First-principles data

A (100) surface slab of ordered W$_{0.8}$Mo$_{0.2}$ (~13 Å slab cut parallel to the {211} planes of the cubic parent structure) was studied in WC, where its calculated bandgap energy equals 0.0 eV.